With HSE06 ΔSCF on r2SCAN+rVV10 geometries, we obtain for an O atom (in C2H3O2; bonded to C; accepting 2 H bonds from O) of reacted acetic acid (split into C2H3O2 (on Al) and H (on O)) on AlN(0001), with OH on three in four of the top Al atoms and H2O on the rest (coverage 1.00 per nm²) (remark: its lab check passed, but had no case like this; the slab has an unscreened polarization field; the surface is metastable, as it has a lower form; the slab's own field lowers the top's lines by roughly 0.55 eV against the substrate's; other products may be lower) an O 1s binding energy (referenced to the vacuum level of the adsorbate-free surface, calibrated to one measured line) of 537.00 eV.
With r2SCAN+rVV10//rev-vdW-DF2, we obtain for SiCl2SiCl3* → SiCl3* + SiCl2* on the Si-terminated HfSi(210) surface (b < c < a) (remark: not checked against measurements) a reaction energy at infinite separation of the adsorbed species of -0.65 eV.